Calculated properties

second transition state in the aqueous oxidation of the Si-Ge bond of Si(GeH3)2(OH)-GeH3 (a cluster model of SiGe) by H2O2 with NH3, 3 further explicit waters, etchant at 1 mol/L, its parts already together, multistep oxidation; at this point: Ge-O forms, Si-Ge breaks, O-O breaks and H transfer / B3LYP-D4/C-PCM / Si-Ge distance (bond to the leaving group) 2.576 Å / magnitude of the imaginary frequency 449 cm-1
first intermediate in the aqueous cleavage of the Si-Ge bond of SiH-Ge at a corner of a ten-atom cage cut from silicon and capped with H, as on a (111) face, with Si elsewhere (a cluster model of SiGe) by HF2⁻, 3 further explicit waters, etchant at 1 mol/L, associative path; at this point: adduct / B3LYP-D4/C-PCM / Si-Ge distance (bond to the leaving group) 2.545 Å / Si-F distance (new bond) 1.950 Å / angle between the new bond and the bond to the leaving group 175 degrees
the second transition state in the aqueous oxidation of the Si-Ge bond of SiH(GeH3)2-GeH3 (a cluster model of SiGe) by H2O2 with F⁻, 3 further explicit waters, etchant at 1 mol/L, its parts already together, multistep oxidation; at this point: Ge-O forms, Si-Ge breaks, O-O breaks and H transfer / B3LYP-D4/C-PCM / Si-Ge distance (bond to the leaving group) 2.514 Å / magnitude of the imaginary frequency 521 cm-1
first transition state in aqueous cleavage of the Si-Ge bond of SiH$_2$(OH)-GeH$_3$ (cluster model of SiGe) by HF$_2$⁻ with NH$_4$⁺, 3 further explicit waters, etchant at 1 mol/L, its parts already together, associative path; at this point: Si-F forms and 2 H transfers / B3LYP-D4/C-PCM / Si-Ge distance (bond to the leaving group) 2.390 Å / magnitude of the imaginary frequency 189 cm-1 / Si-F distance (forming bond) 2.386 Å / angle between the forming bond and the bond to the leaving group 78 degrees
the fourth intermediate in the aqueous cleavage of the Si-Ge bond of SiF3-Ge(SiH3)3 (a cluster model of SiGe) by OH⁻, 3 further explicit waters, etchant at 1 mol/L, associative path; at this point: with the bond broken and a new group on the center / B3LYP-D4/C-PCM / Si-Ge distance (bond to the leaving group) 5.072 Å
third saddle point along the reaction coordinate for Si–Ge cleavage by OH⁻ in water (SiGe modeled as a Si(OH)$_3$-Ge(SiH$_3$)$_3$ cluster), 3 further explicit waters, etchant at 1 mol/L, associative path; at this point: H transfer / B3LYP-D4/C-PCM / Si-Ge distance (bond to the leaving group) 3.920 Å / magnitude of the imaginary frequency 1353 cm-1
transition state in the aqueous oxidation of the Si-Ge bond of SiH2(GeH3)-GeH3 (a cluster model of SiGe) by HOCl, 3 further explicit waters, etchant at 1 mol/L, one-step oxidation; at this point: Si-O forms, Ge-O forms, Si-Ge breaks, O-Cl breaks and H transfer / B3LYP-D4/C-PCM / Si-Ge distance (bond to the leaving group) 2.484 Å / magnitude of the imaginary frequency 366 cm-1 / Si-O distance (forming bond) 1.850 Å / angle between the forming bond and the bond to the leaving group 76 degrees